Q: What does r2SCAN give for a pair made of a N interstitial and a N interstitial in wurtzite gallium(III) nitride (charge 0, C1 symmetry, local vibrational mode: the 7th highest of 7 found about its light atoms, mostly of atoms other than the defect's N and N, in a phonon gap) (remark: its lab check passed, but had no case like this)?
A: The isotope shift of the harmonic wavenumber (¹⁵N in place of ¹⁴N at both of the defect's N) is -0.4 cm-1 and the isotope shift of the harmonic wavenumber (¹⁵N in place of ¹⁴N at an N 1.36 Å from the defect's N) is -4.4 cm-1.

Task: estimate the r2SCAN result for a pair made of an O interstitial and substitutional Al on the Y site in C-type yttria (charge 0, C1 symmetry, local vibrational mode: the highest of 2, mainly a stretch of O-O) (remark: its lab check passed, but had no case like this).
Answer: isotope shift of the harmonic wavenumber (¹⁸O in place of ¹⁶O at the defect's O) -21.7 cm-1 and isotope shift of the harmonic wavenumber (¹⁸O in place of ¹⁶O at an O 1.49 Å from the defect's O) -26.4 cm-1

Q: What does r2SCAN give for a pair made of an interstitial H atom and a Ge vacancy in α-quartz germania (space group No. 152) (charge -3, C1 symmetry, local vibrational mode: the highest of 3, mainly a stretch of O-H) (remark: rough, as the stretch pulls hard on its neighbours)?
A: The isotope shift of the harmonic wavenumber (D in place of the defect's H) is -578.8 cm-1, the harmonic H/D wavenumber ratio (D in place of the defect's H) is 1.349 and the isotope shift of the harmonic wavenumber (¹⁸O in place of ¹⁶O at an O 1.05 Å from the defect's H) is -10.6 cm-1.

Task: estimate the r2SCAN result for B on Al's site next to Ga on Al's site in wurtzite AlN (space group P63mc) (charge +1, C1 symmetry, local vibrational mode: the 2nd highest of 2).
Answer: isotope shift of the harmonic wavenumber (¹⁰B in place of ¹¹B at the defect's B) 27.8 cm-1

Q: What does r2SCAN give for a pair made of substitutional Re on the Mo site and substitutional N on the S site in molybdenite (molybdenum disulphide) (space group No. 194) (2H polytype, at the measured lattice, charge 0, Cs symmetry, local vibrational mode: the 2nd highest of 4)?
A: The isotope shift of the harmonic wavenumber (¹⁵N in place of ¹⁴N at the defect's N) is -17.4 cm-1.

Q: What does r2SCAN give for a pair made of substitutional S on the O site and substitutional Ca on the Hf site in monoclinic hafnia (charge +4, at a 3-fold site of O, C1 symmetry, local vibrational mode: the 3rd highest of 3) (remark: its lab check passed, but had no case like this; the structure may be metastable in r2SCAN; may lie within the host's longitudinal optical band)?
A: The isotope shift of the harmonic wavenumber (³⁴S in place of ³²S at the defect's S) is -7.8 cm-1.

Q: What does r2SCAN give for a pair made of an interstitial H atom and substitutional Li on the Mg site in magnesia (space group No. 225) (charge 0, Cs symmetry, local vibrational mode: the 2nd highest of 2, a bend or wag of H across its bond to O)?
A: The isotope shift of the harmonic wavenumber (D in place of the defect's H) is -311.1 cm-1, the harmonic H/D wavenumber ratio (D in place of the defect's H) is 1.342 and the isotope shift of the harmonic wavenumber (⁶Li in place of ⁷Li at the defect's Li) is 5.3 cm-1.

Q: What does r2SCAN give for C on P's site next to P on In's site in zinc-blende InP (space group F-43m) (charge +1, C3v symmetry, local vibrational mode: the 3rd highest of 8 found about its light atoms) (remark: further local modes may be missing; may lie within the host's longitudinal optical band)?
A: The isotope shift of the harmonic wavenumber (¹³C in place of ¹²C at the defect's C) is -1.0 cm-1.